Computed values

crystal  space group  case  functional  remark  result
6-layer WSe2 stack with AbA CaC AbA BcB CaC AbA stacking  -  sites lettered from the bottom, anions in capitals  r2SCAN+rVV10  -  lattice constant (fixed at the lone layer's) 3.303 Å; electrostatic potential step (vacuum above minus below) -146.6 mV; out-of-plane 2D polarization (positive upward) -1.298 pC/m
4H-carborundum  -  Ag-on-Si substitution (Ag_Si), 4H polytype, hexagonal (h) Si site, charge -1, 2 unpaired electrons, no free-carrier scattering, averaged over directions  HSE06 (partly with r2SCAN force constants) + T-matrix and Boltzmann transport  the same calculation in r2SCAN missed its lab check on dopants that give free carriers; the defect's scattering is probably a little low; leaves out scattering by the defect's spin or reorientation; may not be converged in the phonon mesh; rough, as it's largely extrapolated to long waves; rough, as its electronic state depends on the k-points; the force constants are rough  lattice thermal conductivity at 300 K (1e21 defects/cm³) 37.4 W/(m K)
first transition state in the aqueous cleavage of the Sn-O bond of Sn(CH3)(OH)2-OSn(OH)2CH3 (a cluster model of a tin-oxo resist) by NH3  -  3 further explicit waters, etchant at 1 mol/L, a path on which the metal first binds the new group; at this point: Sn-N forms  ωB97M-V/SMD//B3LYP-D4  -  Sn-O Wiberg bond order (bond to the leaving group) 0.52; intrinsic atomic orbital charge on the leaving O -0.86 e
AlP (F-43m) with a substitutional tellurium concentration of 1.5×10²¹ cm⁻³ (6.25% of the phosphorus sublattice)  -  periodic array of neutral dopants, at the undoped r2SCAN lattice, no spin-orbit coupling  LAK on r2SCAN geometries  not checked against measurements  number of free electrons per dopant 1
Si (elemental silicon)  Fd-3m  V substituting for Si at the vacancy-type Frank partial dislocation, Burgers vector 1/3⟨111⟩, line along ⟨110⟩, fault plane (111), core structure: 5/7 ring, with every atom fourfold, one defect per 15.4 Å of line  DFT (r2SCAN)  this method missed its lab check  binding energy to the dislocation (positive if they attract, Fermi level at mid-gap, charge 0 at the core and -1 in the bulk) 1.87 eV; binding energy to the dislocation (positive if they attract, charge 0) 2.16 eV; binding energy to the dislocation (positive if they attract, charge -1) 1.67 eV
OH-bearing amorphous InGaZnO4 in reconstructed form, with HCl added at 0.9 per nm²  -  recoil ejection of InCl from the surface, kick along the outward normal to the group InCl as a whole, which has 5 In-O bonds to the surface and whose In lies 1.94 Å below the highest atom, 1.16 nm² cell at 0 K, one trajectory after a recoil of 10.08 eV, the departing fragment being the kicked atoms with any ligands that hung on them, less any that have broken away  r2SCAN molecular dynamics  may be off, as the trajectory didn't conserve energy well; a learned potential made the glass  rise of the departing fragment (at 14.8 fs) 0.52 Å; rise of the departing fragment (at 29.8 fs) 1.01 Å; rise of the departing fragment (at 47.8 fs) 1.52 Å; rise of the departing fragment (at 67.3 fs) 2.00 Å; rise of the departing fragment (at 94.3 fs) 2.53 Å; rise of the departing fragment (at 128.8 fs) 3.00 Å
α-Al2O3  R-3c  Zr on Al's site next to interstitial H, charge -1, spin 1/2, about C1 symmetry  DD-PBE0 on HSE06 geometries  -  net spin on all the Al atoms 0.04 electrons; net spin on all the H atoms 0.05 electrons; net spin on all the O atoms 0.25 electrons; net spin on all the Zr atoms 0.66 electrons
a bilayer of α-In2Se3-type In2S3 (fourfold side down) on α-In2Se3-type In2S3 (fourfold side up) sliding from AcBbA BaAcB to AcBbA CbBaC stacking  -  sites lettered from the bottom, anions in capitals  rev-vdW-DF2  not checked against measurements; a layer's own planes slip at some shifts, so it may keep its form only by symmetry  peak interlayer shear stress (out of AcBbA CbBaC stacking) 355 MPa
uncovered (0001) face of cobalt  -  Al atom (in CH3Al; bonded to C, and to 3 Co of the surface) of reacted AlMeCl2 (split into CH3Al (on Co) and 2 × Cl (on Co)), coverage 1.19 per nm²  r2SCAN+rVV10  other products may be lower  bond length Al-C 1.94 Å; shortest bond length Al-Co (to the surface) 2.41 Å; longest bond length Al-Co (to the surface) 2.43 Å; height above the adsorbate-free surface's top heavy atom 1.9 Å
decomposition of surface-bound Si3H8 to surface-bound SiH3SiHSiH3 and H on Si-terminated MnP-type RhSi(011) (b < a < c) bearing a F precoverage of 10.1 per nm²  -  1.58 nm² cell  RPBE//rev-vdW-DF2  the layer has a lower arrangement that the search missed; the surface itself rearranges; counts from the reactant's rearranged layer; the top may be too high, as its layer is in a higher form than the reactant's; may include a further rebuilding of the surface; any barrier to entering the layer is left out; DFT didn't follow the whole path  energy of the transition state relative to the gas-phase reactant 0.82 eV
hydroxylated m-HfO2(001) surface at a bridging OH coverage of 7.6 nm⁻²  -  band of the antisymmetric Hf-O stretch of OH bonded to three Hf (mixed with the antisymmetric Hf-O stretch of OH bonded to two Hf; one mode per cell) at the reacting site after the step O-H* + HfCl4 → O-HfCl3* + HCl, 1.1 nm² cell  rev-vdW-DF2  such values missed their lab check in r2SCAN+rVV10; the product may have lower forms; less sure, as it couples to atoms that were held  harmonic wavenumber 406 cm-1
amorphous In-Ga-Zn oxide (In:Ga:Zn = 10:1:1)  -  O atom (bonded to 4 In; 3.03 Å from the defect) at an O vacancy with one H 2.7 Å away (charge -1; as H on metal; the missing O was bonded to 3 In; the metals nearest to the vacant site are Ga at 1.6 Å, In at 2.1 Å, In at 2.1 Å, In at 2.2 Å and In at 3.9 Å)  LAK on r2SCAN geometries  such values missed their lab check; a learned potential made the glass; it may ionize in a larger cell; metals trap two of the electrons, and in HSE06 such forms are almost never as stable as charge +1  quadrupole coupling C_Q of ¹⁷O 2.65 MHz
amorphous In-Ga-Zn-O (In:Ga:Zn = 2:1:3)  -  O atom (bonded to 3 In and 1 Zn; 2.72 Å from the defect) at an O vacancy (charge 0; the missing O was bonded to 3 In and 1 Zn; nearest metals In at 2.2 Å, In at 2.3 Å, Zn at 2.4 Å, Zn at 3.2 Å and Zn at 3.2 Å)  DFT (r2SCAN)  such values missed their lab check; a learned potential made the glass; it may ionize in a larger cell; includes a lasting rearrangement of the glass  quadrupole coupling C_Q of ¹⁷O 2.97 MHz; field-gradient asymmetry η 0.11
single S adatom on the Nb(110) surface  -  -  DFT-PBEsol  the same calculation in r2SCAN+rVV10 missed its lab check on barriers  hopping diffusion barrier in the easiest direction 0.659 eV
amorphous In-Ga-Zn-O (In:Ga:Zn = 1:4:1)  -  Ga atom (bonded to 5 O; 2.83 Å from the defect) at interstitial H (charge -1; as a hydroxyl; nearest metals Zn at 2.4 Å, Ga at 2.4 Å, Ga at 2.4 Å, Ga at 2.5 Å and Ga at 2.7 Å)  DFT (r2SCAN)  such values missed their lab check; a learned potential made the glass; metals trap two of the electrons, and in HSE06 such forms are almost never as stable as charge +1; includes a lasting rearrangement of the glass  quadrupole coupling C_Q of ⁷¹Ga 12.0 MHz; field-gradient asymmetry η 0.71
ordered Hf0.5Zr0.5O2  Pc  defect pair of a Ta-on-Hf substitution and an Al-on-Zr substitution (Ta_Hf–Al_Zr), polar orthorhombic phase, Hf and Zr in alternate (001) planes, charge +1, spin 1/2, about C1 symmetry, nucleus: Zr with 7 O at 2.04 to 2.48 Å, 2.48 Å from the atom with the most spin  PBEsol on HSE06 geometries  hardly checked against measurements for such a metal; a lower, rearranged state exists; the isotropic part lacks core polarization  axial ⁹¹Zr hyperfine coupling b (A∥ = a + 2b) -0.43 MHz
O vacancy near the interface of m-HfO2(001) on a-SiO2  -  0.8 Å into the monoclinic HfO2 from interface 2, total charge 0, reaction: among the atoms of the O vacancy + H2, a step that forms Hf-H  hybrid DFT (HSE06)  one path at one site in one model; a more direct path may be much lower; the start was held apart, and is no minimum; a doubtful saddle; no saddle lies above both ends; not checked against measurements  forward barrier 0.00 eV
gas-phase ion-pair formation e⁻ + As(NH2)(NHtBu)2 → As(NHtBu)2⁺ + NH2⁻ + e⁻  -  -  PBE0-D3(BJ)//ωB97X-D3(BJ)  not checked against measurements  thermochemical threshold energy at 0 K 7.86 eV
Ru(CH2CHCHCH2)(CO)3* → Ru(CO)3* + CH2CHCHCH2* on Ru(0001)  -  -  rev-vdW-DF2  this method missed its lab check; a ligand is bound by another atom than usual  activation barrier from the adsorbed reactant 0.32 eV
H-covered InP(001)-2×2  -  reaction GaCl3(g) + H* → GaCl2* + HCl(g) (exchange with a surface group; the molecule's Cl atom bonds to the surface group's H atom, and the rest of the molecule stays on the surface) at a surface P atom, one H on each dimer, 1.39 nm² cell  r2SCAN+rVV10  not checked against measurements  adsorption energy before reaction (negative if bound) -1.90 eV; reaction energy (from the separated reactants to the separated products) 0.30 eV; reaction energy (from the separated reactants to the adsorbed products, before desorption) -0.08 eV; desorption energy of the gaseous product 0.38 eV
the gas-phase ligand exchange Mo(CH2CHCH2)4 + SiH2Cl2 → Mo(CH2CHCH2)3Cl + SiH2ClCH2CHCH2  -  -  r2SCAN-D4//ωB97X-D3(BJ)  not checked against measurements; part of the path wasn't followed, so the barrier may be higher  activation enthalpy at 298 K (from separated reactants, singlet path) 113.5 kJ/mol
Ag atom inserted into amorphous La2Si2O7  -  mean over cells' lowest sites  PBEsol on r2SCAN geometries  not checked against measurements; a learned potential made the glass  transition level above valence band (+2/+1) 0.34 eV; transition level above valence band (+1/-1) 2.91 eV
Ti3SiC2  P63/mmc  Mn migration by the interstitial mechanism  DFT (r2SCAN)  not checked against measurements  migration barrier (within the (001) plane) 0.57 eV; upper bound on the migration barrier (in all three dimensions) 6.15 eV; solution energy at the highest saddle (against bulk Mn) 1.94 eV
amorphous Si2N2O surface carrying 1.7 NH2, 3.4 OH and 3.4 NH per nm², with 5.1 HF per nm² adsorbed  -  1.18 nm² cell  r2SCAN+rVV10  a rebuilt layer, which a real surface needn't reach; from a provisional projection; one patch of a glass that a learned potential made; the starting surface has a lower form  mean ICOHP of the intact back bonds to Si before the modification (surface N bonded to 1 H of the added atoms) -8.20 eV; mean ICOHP of the intact back bonds to Si after the modification (surface N bonded to 1 H of the added atoms) -8.54 eV
aqueous-phase conversion of [Hf(OH)6]²⁻ to [Hf(C7H4O3)(OH)4]²⁻ with uptake of one C7H6O3 and release of 2 H2O  -  ligand, in any protonation state: salicylate  ωB97M-V/SMD//B3LYP-D4 with no outer waters  not checked against measurements, and ωB97M-V/SMD's mean absolute error on binding constants is 9.3 log units  log10 of the equilibrium constant at 25 °C 15.3; standard Gibbs energy of reaction at 25 °C -87.5 kJ/mol
zinc-blende AlAs  F-43m  vacancy of Al next to interstitial H, charge 0, C3v symmetry, local vibrational mode: the 2nd highest of 2, a bend or wag of H across its bond to As, 2-fold degenerate  DFT (r2SCAN)  the ground state's spin is unsure  share of the mode's kinetic energy (on the defect's H) 0.93
rhombohedral lanthanum aluminum oxide  -  Ta interstitial defect (Ta_i)  G0W0 from r2SCAN + r2SCAN relaxation energies  a lower state may be missing; spin-orbit coupling matters here, and is left out; less sure for a partly filled d or f shell; r2SCAN misplaces the host's 4f levels; a charge may not be stable; the host's gap may be too narrow; not converged with the cell's size; not checked against measurements  transition level above valence band (0/-1) 5.17 eV
3/4-ML F-covered AlN(0001) (ML = one F per top Al)  -  ligand transfer F* + Hacac → acac* + HF, which hands acac to a top Al atom (originally bonded to 3 N and 3 F), 1.33 nm² cell  ωB97M-V//r2SCAN+rVV10  not checked against measurements; other bonds change too; the polar slab has an unscreened field; the product has a lower form  reaction energy (from the separated reactants to the separated products) -1.92 eV; desorption energy of the gaseous product 1.68 eV
excess helium atom in a-Ta2N  -  in one cell, at the highest saddle of the easiest endless path, with nearby atoms Ta 1.91, Ta 1.95, N 2.13, Ta 2.21 Å away, without zero-point energy  RPBE on rescaled r2SCAN geometries  not checked against measurements; a cell of the glass isn't fully settled; the settled glass's own saddles weren't calculated, which makes the barrier unsure; for H in metallic glasses such barriers are mostly above the measured ones; a learned potential made the glass  activation energy of permeation (per atom, from He gas) 4.28 eV; activation energy of diffusion 2.97 eV
Al3Ir  P63/mmc  unsupported nanowire of diameter 1.6 nm with its axis along [2-1-10], made, 56 atoms per repeat, as Al42Ir14  PBEsol on rescaled r2SCAN geometries  this method missed its lab check on elements' work functions; partly reconstructed from the ideal cut  work function 4.12 eV
β-Si3N4(0001), bare and reconstructed  -  one impact of a neutral 15 eV Ar atom, incident along the normal, aimed at a point 0.1 Å from the middle of the widest gap between the top atoms, on a line that passes 0.24 Å from N 1.7 Å below the top and 1.54 Å from Si 1.9 Å below the top, slab at 0 K, at the moment of the greatest force on the projectile  r2SCAN+rVV10 on r2SCAN geometries  not checked against measurements; one trajectory, not a mean  potential energy (relative to the slab at rest and the projectile far away) 6.09 eV
reaction of CuI with SiHCl3 to form Cu(SiCl3) and HI in the gas phase  -  -  CCSD(T)//ωB97X-D3(BJ)  not checked against measurements  reaction enthalpy at 298 K 95.5 kJ/mol